Calculated properties

formula; space group; case; method; remark; computed band gap [eV]; experiment
Cu3Au-type TiZn3; -; -1% uniaxial strain along [110]; PBEsol; -; 0.00; -
LiO4Br; -; two-dimensional structure, on the lattice of LiO4I; PBE0@PBE; -; 6.43; -
PbSiGe2; P3m1; -1.5% biaxial strain in the (0001) plane; r2SCAN; -; 0.00; -
wurtzite AlN; #186; +3% biaxial strain in the (0001) plane, other dimensions held; r2SCAN+D4; -; 4.27; unstrained AlN (P63mc): band gap 6.1 eV
BN; #42; +0.75% biaxial strain in the (010) plane; GW (G0W0 from PBE); -; 4.86; unstrained BN (hexagonal (α-BN), P63/mmc): band gap 6.0 eV (approximate)
NiSiAs; #216; -; WC; -; 0.00; -
ScAlN2; #156; at 15 GPa; PBE; -; 1.67; -
ScGe2GaS5; #156; -; rVV10; doubtful: the gap is so narrow that the bands may be crossed or inverted; 0.09; -
In2PAs; #31; -; PBEsol; doubtful: the gap is so narrow that the bands may be crossed or inverted; 0.04; -
Hf2Zr5N7; #12; +2.4% biaxial strain in the (010) plane; PBEsol; -; 0.00; -
Li2NbTaO6; R3; -; PBE; -; 4.10; -
Cd2ZnS2Se; #156; -; RPBE; -; 1.10; -
Ru3Co; #187; -2% biaxial strain in the (0001) plane; LDA; -; 0.00; -
Cu3In2GaSe6; #115; -1% biaxial strain in the (001) plane; PBEsol; -; 0.00; -
GeSSe; -; sheet, -1.5% biaxial strain in its plane; PBE+D3(BJ); -; 0.00; -
MgScAlO4; #160; -; PBE0; -; 6.61; -